m-hafnium oxide, Cu–Ca complex (Cu_i–Ca_Hf), charge +2, spin 1/2, about C1 symmetry, nucleus: Hf with 7 O at 2.07 to 2.18 Å, 2.07 Å from the atom with the most spin / r2SCAN on HSE06 geometries (remark: the isotropic part lacks core polarization) / A_iso(¹⁷⁷Hf): -20.6 MHz / ¹⁷⁷Hf anisotropic hyperfine parameter b (A∥ = a + 2b): 0.79 MHz
HfZrO4 (HZO) (Pc, monoclinic), N–Al complex (NO–AlZr), polar orthorhombic phase, Hf and Zr in alternate (001) planes, charge +1, spin 1/2, on the O site with 1 Hf and 2 Zr at a mean 2.11 Å, about C1 symmetry, nucleus: Hf with 6 O at 2.03 to 2.20 Å and 1 N at 2.34 Å, 2.34 Å from the atom with the most spin / HSE (remark: the isotropic part lacks core polarization) / A_iso(¹⁷⁷Hf): -15.8 MHz / ¹⁷⁷Hf anisotropic hyperfine parameter b (A∥ = a + 2b): -0.66 MHz